## gaseous tris(N,N'-diisopropylformamidinato)indium (In(iPr-fmd)3), C atom (bonded to H, N and 2 C; one of 6 alike), molecule in isolation
PBEsol ΔSCF on r2SCAN+rVV10 geometries results
remark: its lab check passed, but lacked some of these elements
C 1s XPS binding energy on the vacuum scale with single-line experimental calibration: 290.94 eV
C 1s core-level shift with respect to C bound to 4 H atoms in gaseous CH4: 0.10 eV

## otherwise clean Ge(001)-2×1, reaction SiH2Cl* → SiH2* + Cl* (decomposition of an adsorbed fragment; the group's Cl moves to a surface Ge atom that is three or more bonds from its site, and its Si atom bonds to a surface Ge atom that is two bonds from its site) at the two atoms of one dimer (Ge-SiH2Cl and Sn-Cl), 2.56 nm² cell
rev-vdW-DF2//r2SCAN+rVV10 results
remark: not checked against measurements; a state with two lone dangling bonds may have a lower, spin-polarized form; other bonds change too
reaction energy: 0.75 eV

## SiHF-Si + OH⁻ reaction in water (Si–Si cleavage, (100)-like edge of the H-capped Si10 cage), 3 added explicit waters, c(etchant) = 1 mol/L, along the associative path
ωB97M-V/C-PCM//B3LYP-D4 results
remark: this method missed its lab check; no saddle was found, so a constrained structure stands in for it
relative Gibbs energy of TS2 (Si-Si cleavage, 25 °C, separated reactants = 0): -28.6 kJ mol⁻¹

## amorphous In-Ga oxide (In:Ga = 1:5), Ga atom (bonded to 4 O at 1.82 to 1.91 Å), defect-free, quenched sample 2
r2SCAN with semicore states results
remark: such values missed their lab check; a learned potential made the glass
C_Q(⁷¹Ga): 14.2 MHz

## (101) surface of α-cristobalite SiO2 with a single-silanol density of 4.9 nm⁻², surface O atom (bonded to Si, and to Hf of the adsorbate; 0.2 Å above the adsorbate-free surface's top heavy atom) beside the adsorbed product of the step O-H* + Hf(MeCp)2Me(OMe) → O-Hf(MeCp)2(OMe)* + CH4, adsorption density 0.61 nm⁻²
r2SCAN ΔSCF on r2SCAN+rVV10 geometries results
remark: its lab check passed, but had no case like this; the product may have lower forms
O 1s XPS peak position on a binding-energy scale zeroed at the adsorbate-free surface's vacuum level and calibrated with one measured line: 536.42 eV
oxygen 1s core-electron binding energy shift (ΔCEBE) from the same level in the substrate: -1.55 eV
O 1s CLS in the initial-state approximation, relative to the substrate peak: -0.79 eV
final-state contribution to the O 1s core-level shift relative to the substrate peak: -0.76 eV

## ordered Hf0.5Zr0.5O2 (space group Pc), Hf-site W, alloy with ordered site occupancies, energetically preferred defect structure taken separately for each charge
DD-r2SCAN results
remark: not checked against measurements
defect relaxation volume in charge state +2 at E_F = E_VBM: -4.4 Å3
relaxation volume (charge state +2, electron reservoir at the CBM): 0.0 Å3
dΔE_f/dε for (001) in-plane biaxial strain (positive in tension), q = +2, ε_F = 0 at the VBM: 62 meV/%
slope of defect formation energy vs. tensile strain, uniaxial stress along [100], charge +2, Fermi level at the valence band edge: -41 meV/%

## amorphous In-Ga-Zn-O (In:Ga:Zn = 1:1:2), O atom (bonded to 1 In, 1 Ga and 2 Zn at 1.85 to 2.32 Å), melt-quench model no. 4, without defects
HSE06 on r2SCAN geometries results
remark: such values missed their lab check; a learned potential made the glass; the sign means little, as η is near 1
¹⁷O C_Q: -3.18 MHz

## clean Pt(111), one impact of a neutral 14.3 eV Xe atom, polar angle of incidence 45°, impact parameters of 1.09 Å and 1.00 Å with respect to two first-layer Pt atoms, surface temperature 0 K, depth counted downward from the top host atom
r2SCAN molecular dynamics results
remark: one trajectory, not a mean
projectile KE after 1.3 fs: 14.35 eV
projectile KE after 16.5 fs: 14.39 eV
projectile KE after 30.6 fs: 14.41 eV
projectile KE after 44.8 fs: 14.29 eV
projectile KE after 59 fs: 13.84 eV
projectile KE after 73.7 fs: 11.71 eV